At the r2SCAN+rVV10 level, a surface Cu atom (bonded to 9 Cu, and to Ge of the adsorbate; 0.1 Å below the adsorbate-free surface's top heavy atom) beside reacted GeBr4 (split into Br2Ge (on Cu) and 2 × Br (on Cu)) on adsorbate-free Cu (111) facet (at a coverage of 1.14/nm²) (remark: other products may be lower) shows a shortest bond length Cu-Cu of 2.45 Å, a longest bond length Cu-Cu of 2.52 Å and a bond length Cu-Ge (to the adsorbate) of 2.37 Å.